DFT results

- Pt2YNaAs2 (P63/mmc): isotropic Eliashberg theory in PBEsol superconducting transition temperature from isotropic Eliashberg theory 6.1 K
- CuFeLuGe2 (I-4m2): r2SCAN net magnetic moment μ 0.00 μ_B/atom
- Co2HfB2 (I4/mmm): r2SCAN net magnetic moment μ 0.00 μ_B/atom
- Tc2V3 (P4/mmm): time-dependent LDA main peak position of the TDDFT energy-loss function 25.4 eV